{"compound": "bare InP(110)", "system": "surface In atom (bonded to 3 P, and to O of the adsorbate; 0.5 Å below the adsorbate-free surface's top heavy atom) beside intact adsorbed acetylacetone (enol), coverage 0.68 per nm²", "method": "r2SCAN+rVV10", "shortest In–P bond [Å]": 2.53, "distance from In to its farthest bonded P neighbor [Å]": 2.54, "substrate–adsorbate bond distance d(In–O) [Å]": 2.31}